r2SCAN+rVV10 run on Ag5TiS4 in P-1 finished: density = 6.17 g/cm3, energy relative to the most stable decomposition products = 92 meV atom⁻¹, cohesive energy of the solid = 3.73 eV/atom, DOS at the Fermi level = 0.14 per eV per atom